First-principles data

With r2SCAN, we obtain for Ac2 C1 O7 Si1 [P-1, No. 2] an average atomic basin volume of actinium from Bader analysis of 21.0 Å³, an average atomic basin volume of silicon from Bader analysis of 2.9 Å³, an average atomic basin volume of carbon from Bader analysis of 3.0 Å³ and an average atomic basin volume of oxygen from Bader analysis of 15.0 Å³.

Calculations on Cr2 Ir1 Rh1 [Pmmm, No. 47] with r2SCAN yield a cell volume per atom of 14 Å³ per atom.

Calculations on Au1 S1 Se2 Sr1 Y1 [Cmcm, No. 63] with r2SCAN yield a centre of gravity of the occupied S 3p states with respect to the top of the valence band of -3.29 eV.

Calculations on Cl5 K2 Li1 Mg1 [Cmc2₁, No. 36] with r2SCAN+rVV10 yield a mean Bader effective charge QB of K of 0.86 e, a mean Bader effective charge QB of Li of 0.90 e, a mean Bader effective charge QB of Mg of 1.74 e and a mean Bader effective charge QB of Cl of -0.87 e.

With HSE06, we obtain for K3 Te6 U2 Y1 [C2/m, No. 12] a calculated smallest valence-to-conduction band separation at the same k-point of 1.28 eV.

With r2SCAN, we obtain for Cu3 Sb8 Y4 [I-42m, No. 121] a mean Bader effective charge QB of Y of 1.69 e, a mean Bader effective charge QB of Cu of -0.23 e and a mean Bader effective charge QB of Sb of -0.76 e.

With r2SCAN, we obtain for Al2 O6 Te1 [Pnnm, No. 58] an electron effective mass along b of 0.45 m0, a me*[001] of 0.50 m0 and a me* along a of 0.68 m0.

With r2SCAN+rVV10, we obtain for Tl2CuSnS4 [I-4] a cell volume per atom of 25 Å³ per atom.